Computed values

When CeYbSe3 (Cmcm) is calculated with r2SCAN+rVV10, the net magnetization is 0.00 μB per atom.

When MgMnTiS4 (Imma) is calculated with r²SCAN, the net magnetization is 0.71 μB per atom.

We ran r2SCAN+U on Rb4La3PuO8 (R-3m) and found that its net magnetization is 0.31 μB per atom.

We ran r²SCAN on Ti (Fm-3m) and found that its net magnetization is 0.00 μB per atom.